First-principles data

otherwise H-terminated Si(001)-2×1, band of the symmetric Ge-H stretch of GeH3 bonded to Si (2 modes per cell) at the reacting site after the step Ge2H6(g) → GeH3* + GeH3* (at the two atoms of one dimer (bare Si and bare Si)), 2.4 nm² surface cell; rev-vdW-DF2 (remark: not checked against measurements; the product may have lower forms); per-cell infrared absorption intensity for light polarized normal to the surface: 58 km/mol
α-cristobalite SiO$_2$(101) surface with 4.9 single silanol groups per nm², band of the torsion of OH bonded to Hf (one mode per cell) at the reacting site before the step Hf-O-H* + HfCl4 → Hf-O-HfCl3* + HCl (earlier: HfCl4 binds at O-H and loses Cl as HCl, then H2O replaces the grafted group's Cl with OH, releasing HCl (three times)), 1.6 nm² surface cell; PBEsol (remark: not checked against measurements; less sure, as it couples to atoms that were held; rough, from few k-points); in-plane IR intensity per cell (x + y): 9.0 km/mol
β-Si3N4(0001) with 6.0 NH2 and 6.0 NH per nm², band of the bend of NH bonded to two Si (one mode per cell) at the reacting site after the step N-MoF5* + N2H4 → N-MoF4(NHNH2)* + HF (earlier: MoF6 binds at N-H and loses F as HF; one surface proton had also moved), 1.5 nm² cell; PBEsol (remark: not checked against measurements; the product may have lower forms; rough, from few k-points); in-plane IR intensity per cell (x + y): 250 km/mol
hydroxylated m-HfO$_2$($\bar{1}$11) with 2.3 terminal and 2.3 bridging OH groups per nm², band of the bend of OH bonded to two Hf (mixed with the Hf-O stretch of OH bonded to two Hf; the 4th highest in wavenumber of 5 such; one mode per cell) at the reacting site after the step O-H* + HfCl4 → O-HfCl3* + HCl, 1.3 nm² surface cell; PBEsol (remark: not checked against measurements; the product may have lower forms; less sure, as it couples to atoms that were held); per-cell infrared absorption intensity for light polarized normal to the surface: 0.4 km/mol
AlN(10-10), with one NH2 on each top Al and one H on each top N, band of the bend of NH bonded to three Al (the higher in wavenumber of 2 such; 2 modes per cell) at the reacting site before the step N-H* + SiMe3(NMe2) → N-SiMe3* + HNMe2, 0.9 nm² cell; r2SCAN+rVV10 (remark: not checked against measurements); per-cell infrared absorption intensity for light polarized normal to the surface: 0.0 km/mol
α-Al$_2$O$_3$(0001) (hydroxylated, bridging OH: 15.3 nm⁻²), band of the bend of CH bonded to two C and Hf (mixed with the bend of OH bonded to two Al; the 6th highest in wavenumber of 8 such; one mode per cell) at the reacting site after the step O-H* + Hf(MeCp)2Me(OMe) → O-Hf(MeCp)2(OMe)* + CH4, 1.4 nm² surface cell; r2SCAN+rVV10 (remark: not checked against measurements; the product may have lower forms); per-cell infrared absorption intensity for light polarized normal to the surface: 0.9 km/mol
Ge(100)-p(2×2) (clean, buckled dimers), band of the Hf-Cl stretch of Cl bonded to Hf (2 modes per cell) at the reacting site after the step HfCl4 → HfCl3* + Cl*, 1.3 nm² surface cell; PBEsol (remark: not checked against measurements; the product may have lower forms; rough, from few k-points); in-plane IR intensity per cell (x + y): 210 km/mol
clean Si0.5Ge0.5(001)-2×1, band of the rock of AsH2 bonded to Si (one mode per cell) at the reacting site after the step AsH3(g) → AsH2* + H* (at the two atoms of one dimer (bare Si and bare Si)), 2.5 nm² surface cell; PBEsol (remark: not checked against measurements; the product may have lower forms; rough, from few k-points); in-plane IR intensity per cell (x + y): 64 km/mol